compound  functional  low-frequency dielectric constant
eitelite MgNa2C2O6  DFT (PBE)  8